Calculated properties

rev-vdW-DF2 run on CH₃C(CH)CH adsorbate on W(110) finished: closest C(ads)–W(surf) contact = 2.15 Å, length of the longest C-H bond within the adsorbed species = 1.14 Å, longest C–C bond in the adsorbed species = 1.50 Å